With PBEsol, we obtain for cubic Au2Se [Pn-3m] a mean electron effective mass of 0.32 m_e.

Calculations on triclinic C28H24N2O4S4 [P-1] (at 1 GPa) with HSE06+D3(BJ) yield a mean electron effective mass of 1.77 m_e.

With SOGGA, we obtain for rhombohedral LiCoSi2O6 [R3] a mean electron effective mass of 2.84 m_e.

Calculations on trigonal RhC6N6H3 [P-31m] with HSE06 yield a mean electron effective mass of 2.14 m_e.

With r2SCAN-L, we obtain for rhombohedral B2PAs [R3m] ((10-10) in-plane biaxial strain of -2.4%) a mean electron effective mass of 0.32 m_e.

With HSE06, we obtain for LuBiO4 [I41/a] a mean electron effective mass of 0.33 m_e.

Calculations on monoclinic SrCF [C2/m] ((001) in-plane biaxial strain of -1.5%) with PBEsol yield a mean electron effective mass of 0.87 m_e.

Calculations on Mg2Cd2ZnS5 [R3m] with PBEsol yield a mean electron effective mass of 0.26 m_e.

Calculations on trigonal NaAlS2 [P-3m1] with LDA yield a mean electron effective mass of 0.45 m_e.

Calculations on triclinic C9H7N3 [P-1] with r2SCAN+D3(BJ) yield a mean electron effective mass of 1.72 m_e.

With r2SCAN, we obtain for trigonal Sr3Al3Ge2TaO14 [P321] a mean electron effective mass of 0.48 m_e.

Calculations on ilmenite-type ZnSnO3 [R-3] with PBEsol yield a mean electron effective mass of 0.19 m_e.

Calculations on trigonal LaSnTe3 [P-31m] with r2SCAN+D3(BJ) yield a mean electron effective mass of 0.58 m_e.

Calculations on triclinic C22H12S2 [P1] with HSE06+D3(BJ) yield a mean electron effective mass of 1.69 m_e.

Calculations on C2H3AgClN [P21/m] (at 3 GPa) with SG4 yield a mean electron effective mass of 1.75 m_e.

Calculations on palmierite-type Ba3Nb2O8 [R-3m] (+1% equibiaxial strain in (0001), other strain components zero) with r2SCAN yield a mean electron effective mass of 0.45 m_e.